Computed values

Task: estimate the DFT (PBE) result for orthorhombic ordered W0.25Mo0.75Te2 (space group #44) (-1% uniaxial strain along [100]) (remark: doubtful).
Answer: orientationally averaged effective hole mass (harmonic average) 0.654 mₑ